First-principles data

| formula | symmetry | system | method | result |
|---|---|---|---|---|
| Al3FeTa2 | P6_3/mmc, no. 194 | - | r2SCAN with spin–orbit coupling | orbital moments (spins along a, Ta) -0.013 μB |
| CoTa3 | Pm-3n, no. 223 | - | r2SCAN | mean spins by Hirshfeld partitioning (Co) 0.95 μB |
| CdSi(As1−xPx)2 (x = 0.107) | I-42d, no. 122 | chemically disordered alloy | HSE06 | calculated gap bowing 0.19 eV |
| C12H24MnN6O8 | P-1 | - | r2SCAN with spin–orbit coupling | magnetic anisotropy constant 0.0014 MJ/m³; magnetic anisotropy energy 0.0038 meV per magnetic atom |